Calculated properties

r2SCAN meta-GGA predicts that F segregated at the Σ5 (310)[001] symmetric tilt grain boundary in fcc Ir (most stable site, one solute atom per 0.94 nm²) has a nearest Ir neighbour distance from the F solute of 2.25 Å, a net Bader charge of the F solute of -0.66 e and a Voronoi polyhedral volume of the F solute atom of 17.0 Å³.